Simulation summary

r2SCAN run on In4Al5As9 (I-4m2, No. 119) finished: net spin moment = 0.00 μB per atom
SCAN run on Ba3SiTe3Se2 (Pccn, No. 56) finished: net spin moment = 0.00 μB per atom